Calculations on Pt1 S6 Zr2 in C2/m, #12 (at 6 GPa) with HSE06+D3(BJ) yield a volume of 18.0 Å³/atom.
Calculations on CsRbAuBr4 in Pmmm with PBEsol yield a volume of 38.7 Å³/atom.
Calculations on ordered Hg0.75Zn0.25S0.75Te0.25 in Pm, #6 with MACE-MPA-0 (machine-learned potential) yield a volume of 27.6 Å³/atom.
With rev-vdW-DF2, we obtain for ordered GeSTe0.5Se0.5 in Pmc2_1, #26 a volume of 22.9 Å³/atom.
With r²SCAN, we obtain for Cu1 Si2 in Fm-3m, #225 a volume of 14.7 Å³/atom.
With LDA, we obtain for Ca2MgAg4Ga3 in P-4m2 a volume of 19.9 Å³/atom.
Calculations on Ce1 Co1 Sb2 in P4/nmm, #129 with PET-OMat-S (machine-learned potential) yield a volume of 22.8 Å³/atom.
Calculations on Cu6 Ge1 in R-3m, #166 (at 2 GPa) with r²SCAN yield a volume of 11.9 Å³/atom.